Computed values

Task: estimate the PET-OMat-S (machine-learned potential) result for ErNiAs in F-43m.
Answer: heat of formation -0.95 eV atom⁻¹

Task: estimate the AM05 result for Sr2TeSe2 in I4/mmm (at 1 GPa).
Answer: calculated smallest valence-to-conduction band gap at the same k-point 1.523 eV